Computed values

compound; symmetry; theory; remark; ΔE_mix vs. Pm TiPt3Si3Ge and Pm TiPd3Si3Ge [meV atom⁻¹]
TiPd2PtSi3Ge; Pm; LDA; doubtful: it includes the strain energy of another functional's geometry; 17.68